Calculated properties

Within PBEsol, MgZn3O4 [Pm] (remark: doubtful) is found to have a static dielectric constant of 8.8. Na2Ta2SeS3 [P3m1] was studied in PBEsol, where its static dielectric constant equals 12.8. Within r²SCAN+D3(BJ), CsRbTlInO4 [P2/m] is found to have a static dielectric constant of 13.0. Within PBEsol, Cs2K2ZnP2 [R-3m] (-0.75% biaxial strain in the (11-20) plane) is found to have a static dielectric constant of 9.4. Within PBEsol, Rb2CdF2Cl2 [I4/mmm] (at a pressure of 6 GPa) is found to have a static dielectric constant of 5.7. Within PBEsol+D4, CsKH2 [R3m] (lattice fixed to that of CsRbH2) is found to have a static dielectric constant of 8.8. Within PBEsol, RaSnF6 [R-3] (at 12 GPa) is found to have a static dielectric constant of 7.2. Mg4GaNbO8 [F-43m] was studied in PBEsol, where its static dielectric constant equals 9.0. Within r2SCAN, Al4SiGe3P4 [Cm] (remark: doubtful) is found to have a static dielectric constant of 11.1. Within PBEsol, BeCd3S4 [I-42m] (lattice fixed to that of BeCd3Se4) (remark: doubtful) is found to have a static dielectric constant of 12.1. Within PBEsol, BaGe2O3 [Imma] is found to have a static dielectric constant of 13.6. BaCaZnTe3 [Cmcm] (+4.5% shear strain between [001] and [100]) was studied in PBEsol, where its static dielectric constant equals 14.8. Al4PAs2Sb [I-4] was studied in PBEsol (remark: doubtful), where its static dielectric constant equals 12.0. Al4CO4 [Cmc21] (ε_biax = +0.5% in the (001) plane) was studied in PBEsol, where its static dielectric constant equals 6.3. Sr4Se2BrCl3 [Cm] was studied in PBEsol, where its static dielectric constant equals 8.1. KAlTe2 [C2/c] was studied in PBEsol, where its static dielectric constant equals 9.0. Within r2SCAN, LiSc2NbO6 [R3] is found to have a static dielectric constant of 19.6. RaAlO6I [P312] was studied in r²SCAN+D4, where its static dielectric constant equals 8.7. When Si3N4 (P31c) is measured, the static permittivity is 7.68 (α, CVD, at 35 GHz, density 3.15 g/cm3). Within PBEsol, α-Si3N4 [P31c] is found to have a static dielectric constant of 8.3. MgCd3S3Se [P3m1] (ε_biax = +1.2% in the (0001) plane) was studied in PBEsol (remark: doubtful), where its static dielectric constant equals 9.3. LaTlSe2 [P63/mmc] was studied in PBEsol, where its static dielectric constant equals 20.9. Cd4ZnS4Se [R3m] (ε_biax = +2.4% in the (0001) plane) was studied in r2SCAN, where its static dielectric constant equals 9.7. PbAlBHfSe6 [R3] was studied in r2SCAN, where its static dielectric constant equals 19.6. Within r2SCAN, Ba2TlSbO6 [I4/m] (remark: doubtful) is found to have a static dielectric constant of 21.2. Within PBEsol, MgZnGeS4 [I-4] (+2.4% uniaxial deformation along [110]) is found to have a static dielectric constant of 8.8. BaSr2Y4O9 [R3] was studied in r2SCAN, where its static dielectric constant equals 16.7. Within LDA, Sr3OS2 [P-3m1] is found to have a static dielectric constant of 15.7. K2LiScI2Br4 [I4/m] was studied in PBEsol, where its static dielectric constant equals 12.0. Within PBEsol, Al2ZrO5 [Cmcm] (-0.5% biaxial strain in the (001) plane) is found to have a static dielectric constant of 51.3. Ag4TeS7 [P1] was studied in r2SCAN, where its static dielectric constant equals 11.8. As measured, GaP (cubic, F-43m) at ambient pressure has a static permittivity of 11.11. wurtzite GaP [P63mc] (at a pressure of 2 GPa) was studied in PBEsol+D4, where its static dielectric constant equals 11.8. Within PBEsol, Rb4KH5 [R-3m] (-1% biaxial strain in the (0001) plane) is found to have a static dielectric constant of 8.2.